Calculated properties

H_i defect in amorphous In-Ga oxide, cation ratio In:Ga = 1:1 (180-atom sample no. 5) was studied in r2SCAN + transition-state theory (remark: a learned potential made the glass; the activation energy is too high, to judge by measurements), where its Arrhenius activation energy of the defect diffusivity (q = +1, 100–400 °C) equals 1.06 eV and its log10 of the frequency factor D0 for diffusion in cm²/s, charge +1, 100–400 °C equals -1.7.
Within HSE06 (relaxed in HSE06) + transition-state theory with r2SCAN prefactors, interstitial H in amorphous In-Ti oxide (In:Ti = 5:1) (155-atom sample no. 4) (remark: a learned potential made the glass; the activation energy is too high, to judge by measurements on In-Ga-Zn oxides) is found to have an Arrhenius activation energy of the defect diffusivity (q = +1, 100–400 °C) of 0.97 eV and a log10 of the frequency factor D0 for diffusion in cm²/s, charge +1, 100–400 °C of -1.7.
Within HISS + transition-state theory with r2SCAN prefactors, interstitial H in amorphous In-W-Zn oxide (In:W:Zn = 3:1:2) (155-atom sample no. 2) (remark: a learned potential made the glass; the activation energy is too high, to judge by measurements on In-Ga-Zn oxides) is found to have an Arrhenius activation energy of the defect diffusivity (q = +1, 100–400 °C) of 1.10 eV and a log10 of the frequency factor D0 for diffusion in cm²/s, charge +1, 100–400 °C of -1.6.
an O vacancy in amorphous Ga-Zn oxide (Ga:Zn = 5:1) (174-atom sample no. 4) was studied in DD-PBE0 + transition-state theory with r2SCAN prefactors (remark: a learned potential made the glass; not checked against measurements; corrected for the glass's own relaxation), where its Arrhenius activation energy of the defect diffusivity (q = +2, 100–400 °C) equals 1.67 eV and its log10 of the frequency factor D0 for diffusion in cm²/s, charge +2, 100–400 °C equals -1.4.